| crystal | space group | theory | result |
|---|---|---|---|
| B2 HfCo | Pm-3m | BEEF-vdW | Hf spin moment 0.07 μ_B; Co spin moment 1.14 μ_B |
| C14 HfMn$_{2}$ | - | rVV10 | Hf spin moment 0.09 μ_B; Mn spin moment 0.99 μ_B |